Q: What does r²SCAN+U give for BaSrNi2O6 (space group P-6m2)?
A: The ΔH_f is -1.85 eV/atom.

Task: estimate the r2SCAN result for RbNi(CN)2Br (space group I4/mmm).
Answer: average atomic basin volume of rubidium from Bader analysis 31.2 Å3, average atomic basin volume of nickel from Bader analysis 10.0 Å3, average atomic basin volume of carbon from Bader analysis 11.4 Å3, average atomic basin volume of nitrogen from Bader analysis 19.9 Å3 and average atomic basin volume of bromine from Bader analysis 38.8 Å3

Q: What does r²SCAN+U give for monoclinic BaCaFe4O7 (space group Cc, No. 9)?
A: The mean atomic volume is 14.0 Å3/atom.

Task: estimate the r²SCAN+U result for Cs2Co(SO4)2·6H2O Tutton's salt.
Answer: ΔH_f -1.44 eV/atom

Task: estimate the r²SCAN shifted to the HSE06 gap result for monoclinic Dy2W3O12 (space group C2/c, No. 15).
Answer: refractive index in the long-wavelength limit 2.03, high-frequency dielectric constant ε_∞ 4.12, n at 589 nm 2.07, double refraction at long wavelengths 0.066, refractive-index anisotropy at 589 nm 0.071 and V-number 35

Task: estimate the HSE06 result for tetragonal Rb4TeSe (space group P4/mmm, No. 123).
Answer: calculated energy gap 2.67 eV

Q: What does r2SCAN give for tetragonal Hf5Mn4Pd (space group P4/mmm, No. 123)?
A: The magnetization M is 0.00 Bohr magnetons per atom.

Q: What does r2SCAN give for orthorhombic CoNiGa2 (space group Cmcm, No. 63)?
A: The number of electrons in occupied 4p states per Ga atom is 2.4 and the barycentre of the filled part of the Ga 4p band referenced to the Fermi energy is -4.80 eV.

Q: What does r²SCAN+U give for triclinic TiNbO4 (space group P-1, No. 2)?
A: The ΔE_hull is 0.0 meV/atom and the D_calc is 5.02 g cm⁻³.

Q: What does r2SCAN give for Pb5(PO4)3I (space group P63/m)?
A: The V_zz at the P nucleus is 2.30 ×10²¹ V/m², the P quadrupolar asymmetry parameter η_Q is 0.64, the V_zz at the I nucleus is -3.77 ×10²¹ V/m², the I quadrupolar asymmetry parameter η_Q is 0.00, the magnitude of e²qQ/h at the I site is 62.6 MHz and the highest zero-field quadrupole resonance frequency of the I nuclei is 18.8 MHz.

Task: estimate the r2SCAN result for monoclinic La5Os2O12 (space group C2/m, No. 12).
Answer: number of electrons in occupied 2p states per O atom 4.8 and band center ε_2p − E_VBM of occupied O states -3.78 eV

Q: What does r²SCAN+rVV10 give for monoclinic MgGa2I8 (space group C2/m, No. 12)?
A: The magnitude of e²qQ/h at the Ga site is 11.8 MHz and the highest zero-field quadrupole resonance frequency of the Ga nuclei is 6.52 MHz.

Q: What does r2SCAN give for monoclinic MgPtAu4 (space group C2/c, No. 15)?
A: The imaginary dielectric function ε_2 (interband only) at 3 eV is 9.7 and the imaginary dielectric function ε_2 (interband only) at 5 eV is 5.6.

Q: What does r2SCAN give for tetragonal CaMgPd5P2 (space group P4/mmm, No. 123)?
A: The reflectance (λ = 450 nm) is 57 %, the reflectance (λ = 550 nm) is 62 %, the reflectance (λ = 633 nm) is 67 % and the reflectance (λ = 650 nm) is 67 %.

Q: What does r²SCAN+U give for cubic Ba2MnCmO6 (space group Fm-3m, No. 225)?
A: The mean atomic volume is 14.2 Å3/atom.

Q: What does r2SCAN give for tetragonal BaAu2GaSn (space group P4/nmm, No. 129)?
A: The σ_abs/V for a small spherical nanoparticle in water at λ = 400–700 nm is 22 μm²/μm³ and the σ_abs/V for a small spherical nanoparticle in water at λ = 700–1350 nm is 4.9 μm²/μm³.